Calculated properties

r2SCAN run on LaAl₃ in P6₃/mmc, N in an interstitial position finished: binding energy for single-N insertion = 1.61 eV, relaxation volume of one N interstitial = 3.2 Å^3, N-induced change in net cell magnetic moment (one atom added) = 0.00 μ_B
r2SCAN run on YScAl in Pnma, N in an interstitial position finished: binding energy for single-N insertion = 3.77 eV, relaxation volume of one N interstitial = -1.3 Å^3, N-induced change in net cell magnetic moment (one atom added) = 0.00 μ_B
r2SCAN run on La₅Si₄ in P6/mmm, N in an interstitial position finished: binding energy for single-N insertion = 2.83 eV, relaxation volume of one N interstitial = 3.3 Å^3, N-induced change in net cell magnetic moment (one atom added) = -0.97 μ_B
r2SCAN run on LiY5Al3 in P63/mcm, interstitial N (remark: in a cell of 18 atoms) finished: binding energy for single-N insertion = 3.20 eV, relaxation volume of one N interstitial = 2.3 Å^3
r2SCAN run on Sc₆Ni₂Pd₅Al₁₆ in I4/mmm, N in an interstitial position finished: binding energy for single-N insertion = 4.55 eV, relaxation volume of one N interstitial = -3.9 Å^3, N-induced change in net cell magnetic moment (one atom added) = -3.94 μ_B
r2SCAN run on Sc₂ZrGa in P-3m1, N in an interstitial position finished: binding energy for single-N insertion = 3.64 eV, relaxation volume of one N interstitial = 5.3 Å^3, N-induced change in net cell magnetic moment (one atom added) = -1.2 μ_B
r2SCAN run on Nd₂ScSi₂ in P4/mbm, N in an interstitial position (remark: 4f moments left out) finished: binding energy for single-N insertion = 3.73 eV, relaxation volume of one N interstitial = 1.8 Å^3, N-induced change in net cell magnetic moment (one atom added) = -0.33 μ_B
r2SCAN run on Ca₂ScSi₂ in P4/mbm, N in an interstitial position finished: binding energy for single-N insertion = 3.33 eV, relaxation volume of one N interstitial = 0.4 Å^3, N-induced change in net cell magnetic moment (one atom added) = 0.60 μ_B
r2SCAN run on ordered Ba₀.₇₅Sr₀.₂₅Al₂ in Pmm2, N in an interstitial position finished: binding energy for single-N insertion = 1.76 eV, relaxation volume of one N interstitial = 11.8 Å^3, N-induced change in net cell magnetic moment (one atom added) = 0.00 μ_B
r2SCAN run on SrLa3Al8 in R3m, interstitial N finished: binding energy for single-N insertion = 1.02 eV, relaxation volume of one N interstitial = 11.8 Å^3, N-induced change in net cell magnetic moment (one atom added) = 0.00 μ_B
r2SCAN run on Eu₂Si in Pnma, N in an interstitial position (remark: in a cell of 12 atoms) finished: binding energy for single-N insertion = 2.23 eV, relaxation volume of one N interstitial = -5.0 Å^3
r2SCAN run on Hf₅Si₄ in P4₁2₁2, N in an interstitial position finished: binding energy for single-N insertion = 1.33 eV, relaxation volume of one N interstitial = 5.6 Å^3, N-induced change in net cell magnetic moment (one atom added) = 0.00 μ_B
r2SCAN run on Hf₃Ni₂Si₃ in Cmcm, N in an interstitial position (remark: in a cell of 32 atoms) finished: binding energy for single-N insertion = 1.47 eV, relaxation volume of one N interstitial = 6.5 Å^3
r2SCAN run on Y4Mg3Si2 in P2/m, interstitial N finished: binding energy for single-N insertion = 3.69 eV, relaxation volume of one N interstitial = 0.3 Å^3, N-induced change in net cell magnetic moment (one atom added) = -0.94 μ_B
r2SCAN run on Er₄Mg₃Si₂ in Cmmm, N in an interstitial position (remark: 4f moments left out) finished: binding energy for single-N insertion = 3.14 eV, relaxation volume of one N interstitial = -1.1 Å^3, N-induced change in net cell magnetic moment (one atom added) = 0.00 μ_B
r2SCAN run on ScMg2Si2 in P4/mbm, interstitial N finished: binding energy for single-N insertion = 2.09 eV, relaxation volume of one N interstitial = 1.9 Å^3, N-induced change in net cell magnetic moment (one atom added) = 0.00 μ_B